Computed values

Task: estimate the r²SCAN+rVV10 result for the band of the bend of OH bonded to two Al (mixed with the antisymmetric Mo-F stretch of F bonded to Mo; the 7th highest in wavenumber of 7 such; one mode per cell) at the reacting site before the step O-H* + (O)2MoF4* → (O)3MoF3* + HF (earlier: MoF6 binds at O-H and loses F as HF, then the grafted group loses F as HF to another O-H) on surface-hydroxylated α-Al2O3(0001) with bridge-bonded OH at an areal density of 15.3 nm⁻² (1.4 nm² surface cell) (remark: not checked against measurements; less sure, as it couples to atoms that were held).
Answer: IR band intensity per simulation cell (electric field along the surface normal) 6.0 km/mol

Q: What does rev-vdW-DF2 give for the band of the Hf-O stretch of OH bonded to Hf and Ta (mixed with the Ta-O stretch of OH bonded to Hf and Ta; one mode per cell) at the reacting site after the step Ta-O-H* + HfCl4 → Ta-O-HfCl3* + HCl (earlier: TaCl5 binds at O-H and loses Cl as HCl, then H2O replaces the grafted group's Cl with OH, releasing HCl (four times)) on α-cristobalite SiO2(101) slab bearing 4.9 single silanols (≡Si-OH) per square nanometer of surface (1.6 nm² surface cell) (remark: not checked against measurements; the product may have lower forms)?
A: The IR band intensity per simulation cell (electric field along the surface normal) is 2.4 km/mol.

Task: estimate the GGA-PBEsol result for the band of the Si-N stretch of NH2 bonded to Si (3 modes per cell) at the reacting site before the step N-H* + SiMe3(NMe2) → N-SiMe3* + HNMe2 on Si(100)-2×1 saturated with one NH2 and one H per dimer (NH2 groups aligned on one side of the row) (1.2 nm² surface cell) (remark: not checked against measurements; rough, from few k-points).
Answer: in-plane IR intensity per cell (x + y) 94 km/mol

Q: What does GGA-PBEsol give for the band of the umbrella of CH3 bonded to Si (3 modes per cell) at the reacting site after the step O-H* + SiMe3(NMe2) → O-SiMe3* + HNMe2 on Si0.5Ge0.5(100) bearing OH at the Si end and H at the Ge end of each dimer, zigzagging along the dimer row (1.2 nm² surface cell) (remark: not checked against measurements; one random arrangement of the alloy; the product may have lower forms; rough, from few k-points)?
A: The in-plane IR intensity per cell (x + y) is 180 km/mol.

Q: What does GGA-PBEsol give for the band of the antisymmetric C-H stretch of CH3 bonded to C (mixed with the antisymmetric C-H stretch of CH2 bonded to C and Zn; 3 modes per cell) at the reacting site before the step O-H* + O-ZnEt* → (O)2Zn* + C2H6 (earlier: ZnEt2 binds at O-H and loses Et as C2H6) on amorphous InGaZnO4 slab bearing 6.9 OH per square nanometer of surface (1.2 nm² surface cell) (remark: not checked against measurements; one small patch, and a learned potential made the glass)?
A: The IR band intensity per simulation cell (electric field along the surface normal) is 20 km/mol.

Task: estimate the rev-vdW-DF2 result for the band of the N-H stretch of weakly hydrogen-bonded NH bonded to Hf and Si (one mode per cell) at the reacting site before the step N-Hf(NH2)(NMe2)2* + NH3 → N-Hf(NH2)2(NMe2)* + HNMe2 (earlier: Hf(NMe2)4 binds at N-H and loses NMe2 as HNMe2, then NH3 replaces the grafted group's NMe2 with NH2, releasing HNMe2) on β-Si3N4(0001) surface terminated with 6.0 NH2 and 6.0 NH per nm² (1.5 nm² surface cell) (remark: not checked against measurements).
Answer: IR band intensity per simulation cell (electric field along the surface normal) 3.6 km/mol

Q: What does GGA-PBEsol give for the band of the Ge-H stretch of GeH bonded to three Ge (one mode per cell) at the reacting site after the step SiH2Cl2(g) → SiHCl2* + H* (at the two atoms of one dimer (bare Ge and bare Ge)) on Ge(001)-2×1 surface without adsorbates (2.6 nm² surface cell) (remark: not checked against measurements; the product may have lower forms; rough, from few k-points)?
A: The in-plane IR intensity per cell (x + y) is 7.5 km/mol.

Q: What does GGA-PBEsol give for the band of the rock of CH3 bonded to Si (mixed with the rock of CH3 bonded to Mo and Si; the higher in wavenumber of 2 such; one mode per cell) at the reacting site after the step SiHMe3 → SiMe3* + H* on bare Mo(110) (1.1 nm² cell) (remark: not checked against measurements; the product may have lower forms)?
A: The IR band intensity per simulation cell (electric field along the surface normal) is 0.0 km/mol.